ScInGaAlS6 (#146) by LAK (remark: doubtful: it includes the strain energy of another functional's geometry) -> ΔH_mix relative to In2GaAlS6 (R3) and Sc2GaAlS6 (R3) -1.785 meV/atom
SiS2 (P42/nmc), sheet, 2 layers by RPBE+D3 (remark: doubtful) -> harmonic average of the effective mass of holes over crystal directions 0.649 mₑ
Pd2Si (dipalladium silicide) (#157), neutral vacant Pd site (Va_Pd) (4-fold site), 27-atom simulation cell, Pd-rich chemical potentials by DFT (LDA) -> E_f 1.70 eV
SiGe2P4 (#11) by DFT-r2SCAN (remark: doubtful: it includes the strain energy of another functional's geometry) -> ΔH_mix relative to Si3P4 (P63/m) and Ge3P4 (P63/m) 5.985 meV/atom
InGaSeTe (#156), freestanding sheet, layer count 3 by optB88-vdW (remark: doubtful) -> electron affinity χ 4.74 eV
AlBP2 (#156), Si substituting for B (Si_B) (site 3 of 3), on 1 of 9 sublattice sites by PET-OMat-S+D3(BJ) (machine-learned potential) -> ΔE_sub -0.30 eV
In6SbAs4P (#8) by DFT-r2SCAN -> volume 29.0 Å^3/atom
Sr4PdPb (100) surface (#31), 10.7 Å thick film by DFT-PBE -> mean nearest-neighbour (NN) spacing 3.122 Å, vertical distance between the film's topmost and bottommost nuclei 8.587 Å, minimum atomic pair distance r_min 2.978 Å
Ag6AsPO8 (#195) by DFT-PBEsol (remark: doubtful) -> mean nearest-neighbour (NN) distance of phosphorus for a coordination number of 4 1.560 Å, mean nearest-neighbour (NN) distance of arsenic for a coordination number of 4 1.713 Å
bcc elemental potassium (110) surface, 14.8 Å thick film by DFT-r2SCAN (remark: doubtful: the k-mesh, or the interpolation on it, may be too coarse) -> work function φ 2.40 eV; vs expt.: work function = 2.39 eV (single crystal, (110) face)
Sc4Al3Cu (Im-3m) by DFT-PBE -> density of states within about 0.4 eV of the Fermi energy 0.682 states/eV per atom, shear modulus (VRH average) 41.48 GPa, Hill Young's modulus EH 105.9 GPa, ω_max(Γ) of the simulation cell 343.9 cm-1, Hill-averaged Poisson ratio 0.276
TaNbP4 (010) surface (#8), 8.1 Å thick film by PET-OMat-S (machine-learned potential) -> surface energy σ 1.69 J m⁻²